Computed values

Formula & Space group & Case & Method & Remark & Result & measured \\
\hline
K3Cu3P2 & R-3m & - & r2SCAN & - & minimum directional electron effective mass 0.38 m0; heaviest principal electron mass 0.71 m0; DOS effective mass of electrons m$_{de}$ 1.17 m0; CB to CB+1 separation ΔE at the CBM k-point 1.36 eV; closest approach in energy of the next band to the lowest conduction band in the vicinity of the CBM 1.20 eV; hole effective mass in the lightest direction 0.99 m0 & - \\
AlPt$_{3}$Mg$_{2}$ & P4/mmm & - & r2SCAN & - & enthalpy of formation -0.99 eV atom⁻¹ & - \\
NaAsSe$_{2}$ & Pm & - & r2SCAN & - & enthalpy of formation -0.63 eV atom⁻¹ & - \\
NbS$_{2}$ICl & Cm & - & r2SCAN+rVV10 & - & m$_{e}$* 1.18 m0 & - \\
Na$_{2}$O$_{2}$ & P4$_{2}$/mnm & - & r2SCAN, of the electrons alone, at long wavelengths & - & linear birefringence 0.058; refractive index n 1.474 & - \\
AlBS3 & Cc & - & r2SCAN & - & electronic dielectric constant 5.39; lowest optical phonon frequency at Γ 124 cm⁻¹; highest optical phonon frequency for q → 0 including the nonanalytic term 774 cm⁻¹; average frequency of the IR-active modes 276 cm⁻¹ & - \\
Nb$_{2}$CN & R$\bar{3}$m & - & r2SCAN & - & enthalpy of formation -0.88 eV atom⁻¹ & - \\
fergusonite NbYO$_{4}$ & C2/c & - & r2SCAN+rVV10 & - & pressure coefficient of the mean refractive index 3.21 10⁻³ per GPa; largest stress-optical coefficient 10.1 per TPa; maximum M$_{2}$ (longitudinal acoustic mode) 2.36 10⁻¹⁵ s³/kg; max. Brillouin FOM (n⁷p²/ρv) 208.6 10⁻⁹ m² s/kg & - \\
Sc$_{3}$SrP$_{3}$ & Pmma & - & r2SCAN & - & net magnetization 0.00 Bohr magnetons per atom & - \\
Li2CdZnSb2 & P-4m2 & - & r2SCAN, on the structure from r2SCAN+rVV10, of the electrons alone, at long wavelengths & - & index of refraction computed with r²SCAN 3.902; optical birefringence from the r2SCAN functional 0.024 & - \\
In$_{2}$Mg$_{2}$S$_{5}$ & P$\bar{3}$m1 & - & r2SCAN & or more & effective hole mass m$_{h}$* along the direction of largest mass 50 m0 & - \\
Na2TlAlTe4 & I-42m & - & HSE06 & - & calculated band-gap energy 0.91 eV & - \\
ThMgS$_{3}$ & Cmcm & - & PBEsol & - & net magnetization 0.00 Bohr magnetons per atom & - \\
Zn$_{2}$SeCl$_{2}$ & P$\bar{4}$m2 & - & r2SCAN+rVV10 & - & m$_{e}$* 0.30 m0 & - \\
Ta$_{3}$ScO$_{6}$ & P6$_{3}$22 & - & r2SCAN & - & D$_{calc}$ 9.61 g/cc; ΔE vs. competing phases 41 meV/atom; atomisation energy per atom 7.42 eV atom⁻¹ & - \\
Nb$_{2}$LiKO$_{6}$ & R3 & - & r2SCAN & - & atomic volume 12.5 Å3/atom & - \\
GaZr & I4$_{1}$/amd & - & r2SCAN & - & D$_{calc}$ 5.72 g/cc; ΔE vs. competing phases 782 meV/atom; atomisation energy per atom 4.21 eV atom⁻¹; density of states at the Fermi energy 0.41 per eV per atom & - \\
ScGeH & Cmcm & - & PBEsol & - & ω$_{ln}$ 27.9 meV; λ$_{L}$ (clean limit) 63 nm; superconducting coherence length in the clean limit 1671 nm; λ⟨ω²⟩ 1012 meV² & - \\
SnNb$_{6}$As & Pm$\bar{3}$ & - & r2SCAN+rVV10 & - & D$_{calc}$ 8.85 g/cc; ΔE vs. competing phases 49 meV/atom; atomisation energy per atom 6.23 eV atom⁻¹; density of states at the Fermi energy 1.04 per eV per atom & - \\
HgZr(AsO4)2 & C2/m & - & Boltzmann equation in PBEsol & - & mean phonon contribution to the thermal conductivity κ$_{ph}$ (300 K, PBEsol) 2.03 W/(m·K) & - \\
RhAsO$_{4}$ & Cmcm & - & HSE06 & - & calculated minimum direct band gap 2.08 eV & - \\
PtGeSe & P2$_{1}$3 & - & r2SCAN & - & D$_{calc}$ 10.34 g/cc; ΔE vs. competing phases 22 meV/atom; atomisation energy per atom 4.62 eV atom⁻¹ & PtGeSe (orthorhombic, Pca21): density = 10.52 g/cm³ (X-ray density) \\
TlAsTe2 & R-3m & - & r2SCAN+rVV10 & - & D$_{calc}$ 7.33 g/cc; atomisation energy per atom 2.73 eV atom⁻¹ & - \\
Mg$_{2}$CaSb$_{2}$ & P$\bar{3}$m1 & carriers: electrons & a thermal average over PBEsol's bands (fitted to HSE06's) & - & n-type conductivity effective mass from HSE06 bands 0.303 m0 & - \\